Within r2SCAN+rVV10, ordered Mg0.5Cd0.5Te0.25Se0.75 (space group No. 5) is found to have a cell volume per atom of 28.7 Å³/atom. HoB (space group Cmcm) was studied in r2SCAN+D4, where its incompressibility equals 75 GPa. Within r2SCAN+rVV10, NaInSn2 (space group No. 19) is found to have a density of 5.28 g/cc, an E_hull (compound itself excluded from the hull) of 5 meV atom⁻¹ and a crystal binding energy relative to isolated atoms of 2.89 eV per atom. A Be_{i} center in ordered Ba0.5Sr0.5O (space group No. 166) was studied in DFT (r2SCAN) (remark: may include the filling of a band, with the framework broken), where its binding energy of a single interstitial Be atom equals -1.96 eV. the (110) ScHfRu2 surface (space group No. 225) was studied in the study of adsorption in HSE06 (starting from r2SCAN's structures), where its E_ads(H) from HSE06 equals -1.253 eV. Within r2SCAN+U, CoMn2O3 (space group No. 164) is found to have a maximum magnetic moment on an individual atom of 4.23 μ_B and a saturation magnetization of 0.00 T. Fe5(PO4)4 (space group No. 2) was studied in hybrid DFT (HSE06), where its theoretical band-gap energy equals 0.90 eV. anatase (titania) was studied in hybrid DFT (HSE06), where its theoretical band-gap energy equals 3.62 eV. When TiO2 (I41/amd) is measured, the band gap is 3.2 eV (anatase, bulk value).